DFT results

Task: estimate the HSE06 result for the (100) surface of SrPdZnSn2 [P4/nmm] (9.1 Å film) (remark: doubtful).
Answer: N(E) within ~0.2 eV of E_F 0.435 states/eV per atom

Q: What does PBEsol give for a (110) film of ScHfZn2 (about 9 Å thick, with Ag for the outermost Hf)?
A: The N(E) within ~0.2 eV of E_F is 0.757 states/eV per atom.